compound & symmetry & functional & result \\
\hline
rhombohedral Cs$_{6}$OBr$_{4}$ & R$\bar{3}$c & DFT-HSE06 & calculated band gap E$_{g}$ 3.05 eV \\
cubic NaBa$_{4}$B$_{3}$N$_{6}$ & Im$\bar{3}$m & DFT-HSE06 & calculated direct gap E$_{g}$^dir 3.73 eV; calculated fundamental gap including spin–orbit effects 3.12 eV \\